Simulation summary

Calculations on AgCo4Nb3 in P3m1 with PBEsol+DMFT yield a computed band gap of 0.00 eV.
Calculations on Ca2CrIO3 in P4/nmm (fixed Ca2CrO3Br cell) with rVV10 yield a hole mass (harmonic mean over directions) of 2.587 m_e, a largest spin moment on one atom of 2.665 μB, a magnetocrystalline anisotropy (positive for an easy axis) of 0.001 meV/atom, a magnetocrystalline anisotropy per volume (positive for an easy axis) of 0.008 MJ/m³ and an orbital moment of the most magnetic element of -0.029 μB.
With MEAM (force field), we obtain for Mg2Y3 in P4/mmm (remark: without LO-TO splitting) a highest zone-center phonon frequency of 195 cm-1.
As measured, BiFeO3 (perovskite) has a saturation moment per atom of 0.01 μB (in a saturating field, 5 K, weak ferromagnetism of canted antiferromagnet, epitaxial film, SQUID magnetometry). Calculations on tetragonal BiFeO3 with MGGAC yield a net magnetic moment of 0.00 μB/atom.
Calculations on N3WY in P21/m with DFT-HSE06 yield a computed smallest direct gap of 2.339 eV.
Calculations on Ag5Mg in P-62m with SCAN (remark: doubtful: it includes the strain energy of another functional's geometry) yield a formation energy of -0.10 eV/atom.
Calculations on NbW2 in Fd-3m (fixed ZrW2 cell) with DFT-r2SCAN yield a mean distance to the nearest neighbour of 2.855 Å and a mean distance from the Nb site to its 16 nearest neighbours of 3.201 Å.
With rev-vdW-DF2, we obtain for S7Sb4Si in P-3m1 a formation energy of -0.31 eV/atom.
With DFT-PBEsol, we obtain for Pu2Co in P-62m (+2.4% biaxial strain in the (0001) plane) a net magnetic moment of 3.47 μB/atom.
Calculations on Al5Fe4Ir in P4/mmm (biaxially strained by +0.8% in the (001) plane) with PBEsol+DMFT yield a largest lasting moment of a d shell in the paramagnet of 0.652 μB, a largest instantaneous moment of a d shell of 1.749 μB and a mass enhancement of the quasiparticles of 1.695.
Calculations on GeMg3P6Si2 in C2 with r²SCANh yield a computed smallest direct gap of 1.384 eV.
Calculations on Hf11Ru in Immm with DFT-r2SCAN yield a density of states within about 0.4 eV of the Fermi level of 0.960 states/eV per atom.
Calculations on BaMn2PSb in I4mm with DFT-PBEsol yield a formation energy of -0.54 eV/atom.
With rev-vdW-DF2, we obtain for SSe7Sn3Ti in Pm a density of states within about 0.4 eV of the Fermi level of 0.336 states/eV per atom.
With DFT-r2SCAN, we obtain for Hf3O8Ti in P-4m2 a density of 9.227 g/cm³, a mean distance to the nearest neighbour of 2.013 Å, a lattice constant a of 3.521 Å, a lattice constant c of 10.33 Å and a mean distance from the Ti site to its 4 nearest neighbours of 1.979 Å.
With HSE12, we obtain for Al5Pt2Ti in I4/mmm a volume of 15.1 Å³/atom.
Calculations on Au3CuLa2Sn4 in P-4m2 with vdW-DF3-opt1 yield a density of states within about 0.2 eV of the Fermi level of 0.384 states/eV per atom.
Calculations on Gd3O3Sb in C2/m (pressurized to 10 GPa) with DFT-r2SCAN (remark: not the ground state) yield a net magnetic moment of 3.00 μB/atom.
With DFT-r2SCAN, we obtain for BaMgCu in P4/nmm (+2% biaxial strain in the (001) plane) a computed band gap of 0.00 eV.
Calculations on Cl6Cs2NaSm in Fm-3m (pressurized to 2 GPa) with DFT-PBEsol yield a density of states within about 0.2 eV of the Fermi level of 1.099 states/eV per atom, a spin polarisation near the Fermi level of 100 % and a largest spin moment on one atom of 5.035 μB.
With DFT-PBEsol, we obtain for Ni2Fe2Co2Pd in Cm (R3m order with 25% unlike pairs) a computed band gap of 0.00 eV.
Calculations on C3Y2 in I-43d (pressurized to 16 GPa) with PET-OMat-S (machine-learned potential) yield a volume of 12.6 Å³/atom.
With r²SCAN+SOC, we obtain for GeSi5Sn2 in Imm2 (remark: doubtful: the gap is so narrow that the bands may be crossed or inverted) a computed band gap of 0.09 eV.
With DFT-PBEsol, we obtain for Fe2NiPdTe8 in C2/m a mean distance from the Ni site to its 6 nearest neighbours of 2.576 Å.